At the PET-MAD-S 1.6 (machine-learned potential) level, KAuSe2 (space group P4/mbm) (-3% biaxial strain in the (100) plane, other dimensions held) shows a strain energy E_s of 12.21 meV/atom and a mean in-plane normal stress in the tension-positive convention of -2.461 GPa.
According to DFT (LDA), hexagonal AgAlO₂ (silver aluminate) (space group P6₃/mmc) ([0001] axis strained uniaxially by +3%) has a strain energy E_s of 14.66 meV/atom and an applied uniaxial stress (σ > 0 for tension) of 14.19 GPa.
According to PET-OMat-S+D3(BJ) (machine-learned potential), rhombohedral Ag2 Cl6 Na1 Sc1 (space group R3̄) ([11̄00] axis strained uniaxially by -1%) has a strain energy E_s of 0.191 meV/atom and an applied uniaxial stress (σ > 0 for tension) of -0.279 GPa.
According to MACE-MPA-0 (machine-learned potential), rhombohedral Hg2 Mg2 S3 Se1 (space group R3m) ((112̄0) biaxial strain, ε_∥ = -3%, ε_⊥ = 0) has a strain energy E_s of 16.95 meV/atom and a mean in-plane normal stress in the tension-positive convention of -3.676 GPa.
At the AIREBO (force field) level, cubic diamond (carbon) (uniaxial strain ∥ [111]: +2.4%, transverse dimensions constant) shows a strain energy E_s of 13.76 meV/atom and an applied uniaxial stress (σ > 0 for tension) of 31.48 GPa.
According to DFT-PBEsol, rhombohedral Hg3 S1 Te3 Zn1 (space group R3m) (-1.2% (112̄0) biaxial strain) has a strain energy E_s of 1.900 meV/atom and a mean in-plane normal stress in the tension-positive convention of -0.828 GPa.
According to DFT-r2SCAN, trigonal As1 In4 N3 (space group P3m1) ([0001] axis strained uniaxially by -1.2%) has a strain energy E_s of 1.051 meV/atom and an applied uniaxial stress (σ > 0 for tension) of -1.638 GPa.
At the r2SCAN+SOC level, monoclinic Cd1 Mg1 S4 Zn2 (space group Cm) (+2.4% (001) biaxial strain) shows a strain energy E_s of 6.653 meV/atom and a mean in-plane normal stress in the tension-positive convention of 2.026 GPa.
At the DFT-PBEsol level, CuCNS (space group P63mc) (+3.6% shear strain between [0001] and [1-100]) shows a strain energy E_s of 0.630 meV/atom and a shear component of the stress tensor of 0.339 GPa.
According to DFT (LDA), cubic Mg₂Si (magnesium silicide) (space group Fm3̄m) ([001] axis strained uniaxially by +2.4%) has a strain energy E_s of 4.362 meV/atom and an applied uniaxial stress (σ > 0 for tension) of 2.795 GPa.
According to DFT-r2SCAN, tetragonal zircon bismuth vanadate ([001] axis strained uniaxially by +1.5%) has a strain energy E_s of 2.055 meV/atom and an applied uniaxial stress (σ > 0 for tension) of 3.116 GPa.
According to PET-OMat-S (machine-learned potential), orthorhombic F2 Te1 Th1 (space group Pmmn) ([001] axis strained uniaxially by -1.6%) has a strain energy E_s of 1.055 meV/atom and an applied uniaxial stress (σ > 0 for tension) of -1.091 GPa.
At the DFT-r2SCAN level, monoclinic Cr1 La2 Mo1 O8 (space group C2) ([001] axis strained uniaxially by +1%) (remark: doubtful) shows a strain energy E_s of 0.264 meV/atom and an applied uniaxial stress (σ > 0 for tension) of 0.640 GPa.
According to DFT (LDA), trigonal Mg1 Se2 Te2 Zn3 (space group P3m1) ((0001) biaxial strain, ε_∥ = -3.6%, ε_⊥ = 0) has a strain energy E_s of 30.92 meV/atom and a mean in-plane normal stress in the tension-positive convention of -5.431 GPa.
At the PET-OMat-S+D3(BJ) (machine-learned potential) level, tetragonal ZrO₂ (zirconia) (space group P4₂/nmc) (applied [100]–[001] shear of +3%) shows a strain energy E_s of 0.977 meV/atom and a shear component of the stress tensor of 0.919 GPa.
At the DFT-r2SCAN level, tetragonal Cu2 Hf1 Mg1 Te4 (space group I4̄2m) (-3% (001) biaxial strain) shows a strain energy E_s of 9.054 meV/atom and a mean in-plane normal stress in the tension-positive convention of -1.643 GPa.
According to r2SCAN+D4, zinc-blende gallium antimonide (space group F4̄3m) (+3% (110) biaxial strain) has a strain energy E_s of 18.55 meV/atom and a mean in-plane normal stress in the tension-positive convention of 3.285 GPa.
According to DFT-r2SCAN, tetragonal Al1 In1 S4 Zn1 (space group I4̄) ((100) biaxial strain, ε_∥ = +3%, ε_⊥ = 0) has a strain energy E_s of 12.28 meV/atom and a mean in-plane normal stress in the tension-positive convention of 2.730 GPa.
According to SevenNet-0 (machine-learned potential), YSi2 (space group P6/mmm) (+3.6% uniaxial strain along [1-100]) has a strain energy E_s of -0.875 meV/atom and an applied uniaxial stress (σ > 0 for tension) of -0.245 GPa.
According to DFT-HSE06, CoB (space group Pnma) (-0.8% biaxial strain in the (001) plane) has a strain energy E_s of 1.727 meV/atom and a mean in-plane normal stress in the tension-positive convention of -4.696 GPa.
According to PET-MAD-S 1.6 (machine-learned potential), MgCd3SeTe3 (space group Pmm2) (-1% uniaxial strain along [010]) has a strain energy E_s of 0.405 meV/atom and an applied uniaxial stress (σ > 0 for tension) of -0.399 GPa.
According to DFT-r2SCAN, cubic Au1 Ga1 Zr1 (space group F4̄3m) ([001] axis strained uniaxially by +0.75%) has a strain energy E_s of 0.354 meV/atom and an applied uniaxial stress (σ > 0 for tension) of 0.759 GPa.
At the PET-OMat-S (machine-learned potential) level, rhombohedral Bi2 Ir1 Li1 O6 (space group R3) (-2.4% (112̄0) biaxial strain) shows a strain energy E_s of 4.890 meV/atom and a mean in-plane normal stress in the tension-positive convention of -2.539 GPa.
According to DFT-PBEsol, monoclinic ScTaO₄ (scandium tantalate) (space group C2/c) ((001) biaxial strain, ε_∥ = -3.6%, ε_⊥ = 0) has a strain energy E_s of 38.15 meV/atom and a mean in-plane normal stress in the tension-positive convention of -17.25 GPa.
According to DFT (LDA), GePTe3 (space group R-3) (+3% biaxial strain in the (0001) plane) has a strain energy E_s of 11.82 meV/atom and a mean in-plane normal stress in the tension-positive convention of 2.418 GPa.
At the PET-OMat-S (machine-learned potential) level, D019 Fe₃Ga ([0001] axis strained uniaxially by +0.8%) shows a strain energy E_s of 0.523 meV/atom and an applied uniaxial stress (σ > 0 for tension) of 1.755 GPa.
According to SCAN+rVV10, orthorhombic Cl3 Cs2 Tl1 (space group Immm) ((001) biaxial strain, ε_∥ = +1.5%, ε_⊥ = 0) has a strain energy E_s of 1.604 meV/atom and a mean in-plane normal stress in the tension-positive convention of 0.560 GPa.
According to PET-OMat-S (machine-learned potential), orthorhombic Mg2 N3 P1 (space group Cmc2₁) (-2% (100) biaxial strain) has a strain energy E_s of 7.264 meV/atom and a mean in-plane normal stress in the tension-positive convention of -5.344 GPa.
At the vdW-DF2 level, orthorhombic Mg3 O4 Zn1 (space group Pmmm) ((001) biaxial strain, ε_∥ = +2.4%, ε_⊥ = 0) shows a strain energy E_s of 12.11 meV/atom and a mean in-plane normal stress in the tension-positive convention of 7.749 GPa.
According to DFT-r2SCAN, rhombohedral Al3 As6 Ga4 P1 (space group R3m) ([0001] axis strained uniaxially by -3%) has a strain energy E_s of 9.291 meV/atom and an applied uniaxial stress (σ > 0 for tension) of -4.412 GPa.
At the DFT-PBEsol level, B5N4P (space group I-4) (+0.8% uniaxial strain along [001]) shows a strain energy E_s of 0.730 meV/atom and an applied uniaxial stress (σ > 0 for tension) of 4.507 GPa.
At the DFT-PBEsol level, tetragonal N4 Ti4 Zr1 (space group I4/m) (-4.5% (001) biaxial strain) shows a strain energy E_s of 79.58 meV/atom and a mean in-plane normal stress in the tension-positive convention of -27.99 GPa.